[LDA] rock-salt ScN (Fm-3m), (110) surface, 6.3 Å film: conduction band minimum below the vacuum level = 2.94 eV
[PET-OMat-S (machine-learned potential)] D03 Mg3La, zirconium replacing lanthanum, site fraction 1/8: energy of substitution = 1.04 eV